formula & symmetry & method & magnetization M [μB/atom] \\
\hline
BiPt$_2$O$_4$ & I4$_1$/a, tetragonal & DFT-r2SCAN & 0.00 \\
Li$_3$B$_4$N$_5$ & Cm, monoclinic & r2SCAN+rVV10 & 0.00 \\